compound; symmetry; functional; result
Nb7B2; Cmmm; r2SCAN; magnetic moment 0.00 μ_B/atom
Ti3MnFe2N; Fd-3m; r2SCAN; "modulus of rigidity 117 GPa; modulus of elasticity in tension 282 GPa"